First-principles data

otherwise clean Si(001)-2×1, with one P atom in the nearest like top site that isn't bonded to the site, reaction SiH2Cl* → SiH2* + Cl* (decomposition of an adsorbed fragment; the group's Cl moves to a surface Si atom that is three or more bonds from its site, and its Si atom bonds to a surface Si atom that is two bonds from its site) at the two atoms of one dimer (Si-SiH2Cl and Si-Cl), 2.36 nm² cell
functional: HSE06-D3(BJ)//r²SCAN+rVV10
remark: r2SCAN+rVV10 missed its lab check on barriers; a state with two lone dangling bonds may have a lower, spin-polarized form
activation energy relative to the initial point of the path: 0.59 eV
overall energy barrier (largest rise from any state to a later one): 0.59 eV

lanthanum- and gadolinium-doped Pca2_1 HfO₂ with the two dopants on 6.25% and 6.25% of the cation sites respectively and 3.12% of the O sites vacant for charge compensation, zero stress, single Hf₂₈La₂Gd₂O₆₂ SQS cell, homogeneous polarization switching with polar and spacer layers interchanged
functional: GGA-PBEsol
remark: the same calculation in r2SCAN+rVV10 missed its lab check; includes an atom's hop to another site; real films switch at far lower fields
ideal coercive field from the steepest point of the switching energy profile, forward: 12.9 MV/cm
intrinsic coercive field for backward switching, from the steepest slope of the energy path: 7.1 MV/cm

O interstitial in amorphous In-Ga-O (In:Ga = 2:1), at a site where it rests at charge 0 as a peroxide ion, with O bonded to In at 2.12 Å, In at 2.19 Å, and O bonded to In at 2.22 Å, In at 2.25 Å, In at 2.35 Å, Fermi level at the conduction band minimum, against ½O2
functional: HSE
remark: a learned potential made the glass; not checked against measurements, and a related check on crystals missed; one site in one model
formation energy in charge state 0: 0.86 eV
formation energy in charge state -2: -0.63 eV

Y substituting for Hf at the 180° domain wall on (100) in ferroelectric orthorhombic (Pca2_1) Hf₀.₅Zr₀.₅O₂, same tetragonal pattern in both domains, no polar-layer offset, cation species alternating by plane along [001], defect charge -1, site (0, 0, 0) of the nonpolar parent cell, wall area per defect 51 Å²
functional: r²SCAN on r²SCAN+rVV10 geometries
remark: not checked against measurements; the two domains differ here, though by symmetry they shouldn't; uncorrected for its images' field, which can attract the wall
unsigned energy difference of the defect between the two domains: 0.035 eV

glassy InGaZnO₄, O atom (bonded to 2 In, 1 Ga and 1 Zn at 2.09 to 2.18 Å), defect-free, melt-quenched sample 2
functional: HSE06 on r²SCAN geometries
remark: such values missed their lab check; a learned potential made the glass
¹⁷O C_Q: -2.45 MHz

amorphous indium zinc oxide with an atomic In:Zn ratio of 1:2, O atom (bonded to 1 In and 3 Zn at 1.94 to 2.17 Å), defect-free, melt-quenched sample 2
functional: r²SCAN with semicore states
remark: such values missed their lab check; a learned potential made the glass
¹⁷O C_Q: 1.52 MHz

monoclinic ZrO2 (space group P21/c), Cl on O's site next to a vacancy of O, in its lowest form at each charge
functional: DD-r²SCAN
remark: not checked against measurements
defect relaxation volume in charge state +2 at E_F = E_VBM: 1.0 Å³
Ω_rel for q = +2 with E_F at the conduction-band minimum: 1.6 Å³

Cl⁻ production by DEA to gas-phase WH₂Cl₄ with WH₂Cl₃ as the neutral fragment
functional: ωB97M-V//ωB97X-D3(BJ)
remark: not checked against measurements; a structure keeps a stray imaginary mode
thermochemical threshold at 0 K: -1.03 eV